Simulation summary

When gallium substituting for cadmium in wurtzite CdTe in P63mc (1 out of 18) is calculated with r²SCAN (remark: doubtful), the total spin magnetic moment of the cell is 0.500 μB and the maximum local spin moment is 0.122 μB. We ran GGA-PBEsol on manganese substituting for lithium in cation-ordered rock-salt Li3NbO4 (1 out of 12) and found that its total spin magnetic moment of the cell is 4 μB and its maximum local spin moment is 3.784 μB. We ran r2SCAN+D3(BJ) on nitrogen substituting for oxygen (site 2 of 2) in orthorhombic CaSn2O3 in Pnma (4.17% N-doped) and found that its total spin magnetic moment of the cell is 1 μB and its maximum local spin moment is 0.470 μB. We ran PBEsol+SOC on a neutral missing potassium atom in triclinic KSO4 in P-1 (24-atom supercell) and found that its total spin magnetic moment of the cell is 1.001 μB, its maximum local spin moment is 0.368 μB and its largest absolute orbital contribution to an atom's magnetic moment is 0.001 μB. We ran GGA-PBEsol on iridium substituting for zinc in monoclinic ZnWO4 in P2/c (1 out of 4) (remark: doubtful) and found that its total spin magnetic moment of the cell is 0.171 μB and its maximum local spin moment is 0.035 μB. When Ni substituting for Mg in MgTa2O6 in P42/mnm (1 in 4) is calculated with PBEsol+SOC, the total spin magnetic moment of the cell is 1.998 μB, the maximum local spin moment is 1.546 μB and the largest absolute orbital contribution to an atom's magnetic moment is 0.152 μB. We ran WC on Mn substituting for Na in Rb2NaInF6 in Fm-3m (1 in 4) (remark: doubtful: the moment doesn't fit the electron count, so bands are partly filled on this k-mesh) and found that its total spin magnetic moment of the cell is 5.407 μB and its maximum local spin moment is 4.611 μB. When Bi substituting for Sn in Na2CdSnTe4 in I-4 (1 in 4) is calculated with TASK, the total spin magnetic moment of the cell is 0.997 μB and the maximum local spin moment is 0.136 μB.